First-principles data

r2SCAN predicts that Ti5AlSb2 [I4/mcm] has a permittivity at 633 nm (ε1) of 0.55 and a permittivity at 633 nm (ε2) of 16. r2SCAN gives LaNiN3 [No. 65] a permittivity at 633 nm (ε1) of 0.65 and a permittivity at 633 nm (ε2) of 16.